First-principles data

When Li₄Sb₂Sn (R3̄m) is calculated with DFT-r2SCAN, the energy spacing of the two uppermost valence bands is 0.44 eV.
When O₆PScZn₂ (C2/c) is calculated with DFT-r2SCAN, the energy spacing of the two uppermost valence bands is 0.14 eV.
We ran r2SCAN+rVV10 on PmS₆Sm₂Tl₃ (C2/m) and found that its energy spacing of the two uppermost valence bands is 1.07 eV.
When CsO₆Se₂Y (Pa3̄) is calculated with DFT-r2SCAN, the energy spacing of the two uppermost valence bands is 0.32 eV.
We ran r2SCAN+rVV10 on (H₃O)(H₂)Cl·2H₂O (Cc) and found that its energy spacing of the two uppermost valence bands is 0.00 eV.
When Na₃Sm₂TbTe₆ (C2/m) is calculated with r2SCAN+rVV10, the energy spacing of the two uppermost valence bands is 0.00 eV.
When aluminogermanate sodalite Al₃ClGe₃Na₄O₁₂ is calculated with DFT-r2SCAN, the energy spacing of the two uppermost valence bands is 0.00 eV.
When Na₃O₁₁P₃Th (P1̄) is calculated with DFT-r2SCAN, the energy spacing of the two uppermost valence bands is 0.00 eV.
When B₂InNbO₆ (Pmn2₁) is calculated with DFT-r2SCAN, the energy spacing of the two uppermost valence bands is 0.13 eV.
We ran r2SCAN+rVV10 on CdMgSSe (R3m) and found that its energy spacing of the two uppermost valence bands is 0.00 eV.
When AlPtTcTi (F4̄3m) is calculated with DFT-r2SCAN, the energy spacing of the two uppermost valence bands is 0.00 eV.
We ran r2SCAN+rVV10 on Cd₂Cl₈Cs₃Rb (P3̄m1) and found that its energy spacing of the two uppermost valence bands is 0.00 eV.
We ran r2SCAN+rVV10 on AsBiSnSr₂ (P2₁/m) and found that its energy spacing of the two uppermost valence bands is 0.36 eV.
We ran r2SCAN+rVV10 on BiCa₃N (P6₃/mmc) and found that its energy spacing of the two uppermost valence bands is 0.31 eV.
We ran r2SCAN+rVV10 on Ca₂Cl₈Pd (C2/m) and found that its energy spacing of the two uppermost valence bands is 0.01 eV.
When K2HgGeSe4 (I-42m) is calculated with r2SCAN+rVV10, the energy spacing of the two uppermost valence bands is 0.00 eV.